First-principles data

crystal	symmetry	functional	result
Hf$_{2}$CrCo$_{3}$	R$\bar{3}$m	DFT (r2SCAN)	n(Hf 5d) per atom summed over filled states 3.2; occupied Hf 5d band centre relative to E$_{F}$ -2.37 eV; n(Cr 3d) per atom summed over filled states 5.2; occupied Cr 3d band centre relative to E$_{F}$ -1.72 eV; n(Co 3d) per atom summed over filled states 7.8; occupied Co 3d band centre relative to E$_{F}$ -2.34 eV
BaGaF$_{5}$	C2/c	DFT (r2SCAN)	n(F 2p) per atom summed over filled states 5.7; centroid of the occupied F 2p PDOS (E$_{VBM}$ = 0) -1.20 eV